Crystal	Space group	Method	Result
LiCa2AsO	Ima2	DFT (r2SCAN)	computed band gap 1.40 eV
InI	Cmcm	an optimally tuned hybrid (PBE-based)	tuned share of exact exchange at short range 34.3 %; spread of the Wannier function that it's tuned on 2.82 Å²
Cs3Tl5	C2/c	DFT (r2SCAN)	spin polarisation of the current, negative for the minority spin 0.0 %; ratio of the highest to the middle plasma frequency 3.0
thorium monoselenide (ThSe)	Pm-3m, cubic	phonons alone in PBEsol, at 300 K	mean free path of electrons at 300 K 32.8 nm
ordered Hf0.5Zr0.5O2	P-4m2, tetragonal	DFT (r2SCAN)	largest longitudinal piezoelectric stress coefficient 1.67 C/m²; hydrostatic piezoelectric coefficient 0.0 pC/N
KBH4	R3m	DFT (r2SCAN)	static dielectric constant 3.8
phosphorus sesquisulfide (P4S3)	R3m, rhombohedral	r2SCAN+rVV10 with independent particles and HSE06's gap	electronic permittivity by independent particles 5.85; Abbe number 14.8; spread of the onset of absorption between polarisations 0.05 eV; limiting solar efficiency of a film 500 nm thick 0.4 %; absorption coefficient at 589 nm 0.00 per μm
Ge2N3Na	Cmc21, orthorhombic	hybrid DFT (HSE06)	magnetic moment 0.00 μB per atom
neodymium aluminate perovskite	R-3c, rhombohedral	DFT (r2SCAN)	electronic permittivity 4.24; lowest optical vibration at Γ 54 cm⁻¹; highest vibration at Γ, with the longitudinal shift 774 cm⁻¹; mean frequency of the polar vibrations 190 cm⁻¹
ordered LiBa0.5Sr0.5N	P-3m1, trigonal	r2SCAN, of the electrons alone, at long wavelengths	birefringence 0.424; refractive index 2.630
RbAgPb3	I4mm	PBEsol with the coupling to phonons	Sommerfeld coefficient γ 8.44 mJ/(mol K²)
K3Be4P5O18	P21212	a learned potential, on a structure that the potential relaxed and DFT didn't	volume by a learned potential, on a structure that it relaxed and DFT didn't 13.79 Å³ per atom; formation energy by a learned potential, on a structure that it relaxed and DFT didn't -2.762 eV per atom; energy above rivals by a learned potential, on a structure that it relaxed and DFT didn't 32 meV per atom
rock-salt SnSb	Fm-3m	DFT (PBEsol)	phonon-limited resistivity at 300 K along the best direction 9.11 μΩ cm; ratio of the highest to the lowest resistivity by direction 1.00; phonon-limited resistivity at 77 K by Ziman's formula 1.85 μΩ cm; rise of the phonon-limited resistivity with temperature at 300 K 0.34 % per K; Drude lifetime of the electrons at 300 K 6.8 fs; plasma energy in PBEsol 8.91 eV
CuHgITe	R3m, rhombohedral	r2SCAN+rVV10	formation energy -0.13 eV per atom
Ca2H6Pd	Fm-3m, cubic	DFT (r2SCAN)	density 3.43 g/cm³; energy above competing phases 122 meV/atom; cohesive energy 2.92 eV/atom; states at Fermi level 0.25 per eV per atom
F2KOSc	P4/mmm, tetragonal	hybrid DFT (HSE06)	computed band gap 5.62 eV